Calculated properties

BH2 coadsorbed with acac on Rh(211) (acac preadsorbed at 1.7 nm⁻²), 1.78 nm² cell, acac: acetylacetonate by rev-vdW-DF2 (remark: an adsorbed state may be short-lived) => minimum adsorbate–surface B–Rh distance 2.10 Å, minimum adsorbate–surface H–Rh distance 1.91 Å, length of the longest B-H bond within the adsorbed species 1.39 Å